Calculated properties

Task: estimate the r2SCAN meta-GGA result for a C dangling bond (backed by three C) with added H near the interface of SiO2 on diamond(111) (0.9 Å into the diamond from interface 2) (remark: one site in one model; a lower structure may be missing; not checked against measurements).
Answer: binding energy (positive if bound) relative to interstitial H 3.0 Å into the diamond (Fermi level at the VBM of diamond) 6.02 eV, binding energy (positive if bound) relative to interstitial H 3.0 Å into the diamond (Fermi level at mid-gap of diamond) 6.97 eV and binding energy (positive if bound) relative to interstitial H 3.0 Å into the diamond (Fermi level at the CBM of diamond) 4.29 eV